Calculated properties

Formula  Symmetry  Case  Functional  Remark  Ionisation energy [eV]
SnS2  -  sheet  HSE06@PBE  -  7.36
monoclinic Sr2ScSbO6 (010)  P21/c  film 5.7 angstroms in thickness  HSE  -  5.91
rhombohedral Ca2HgI4  R-3m  free-standing 2D crystal, layer number N = 1  LDA  -  6.46
Cs2CaCl2I2  I4/mmm  (100) surface, 13.5 Å film  LDA  -  5.50
rhombohedral YZnAsO (11-20)  R-3m  film 7.8 angstroms in thickness  HSE  -  4.49
monoclinic Sc4SbBi3 (110)  P2/c  film 10.6 angstroms in thickness  HISS  -  4.39
rhombohedral RbBrF2 (11-20)  R-3m  film 9.1 angstroms in thickness  HSE12s  -  7.28
rhombohedral Mg2Zn3Se2Te3 (11-20)  R3m  film 8.5 angstroms in thickness  HISS+SOC  -  6.07
rhombohedral CaAgF3 (11-20)  R3c  film 5.9 angstroms in thickness  GGA-PBEsol  -  5.89
orthorhombic MnSbSe2Br (001)  Pnma  film 12.7 angstroms in thickness  HSE  not the ground state  5.46
monoclinic MgGaAs (100)  C2  film 14.8 angstroms in thickness  HSE12s  -  4.65
orthorhombic CdHg2SeTe2 (010)  Cmc21  film 11.7 angstroms in thickness  r²SCAN  -  5.35